Simulation summary

AsSe (arsenic monoselenide) (#164)
functional: r2SCAN+rVV10
remark: has imaginary modes
most imaginary phonon frequency: -48 cm^-1